Simulation summary

## ordered Ge0.25Si0.75 (C2)
GFN1-xTB (tight binding) results
atomic volume: 20.7 Å3/atom